First-principles data

| crystal | system | functional | remark | Fermi contact term for ⁶⁹Ga [MHz] | ⁶⁹Ga anisotropic hyperfine parameter b (A∥ = a + 2b) [MHz] |
|---|---|---|---|---|---|
| monoclinic Ga2O3 | Cr_Ga, charge 0, spin 3/2, on the Ga site with 6 O at a mean 2.00 Å, about Cs symmetry, nucleus: Ga with 4 O at 1.83 to 1.86 Å, 3.3 Å from the atom with the most spin | PBEsol on HSE06 geometries | the isotropic part lacks core polarization | 13.8 | 0.81 |
| GaN | P_N, charge +1, spin 1/2, about C1 symmetry, nucleus: Ga with 3 N at 1.91 to 1.93 Å and 1 P at 2.25 Å, 2.25 Å from the atom with the most spin | HSE | the isotropic part lacks core polarization | -78.4 | 12.9 |